First-principles data

At the PBE0-1/3 level, AlAs4GaIn3P in C2, monoclinic (-4.5% biaxial strain in the (100) plane, other dimensions held) shows a computed smallest direct gap of 2.705 eV.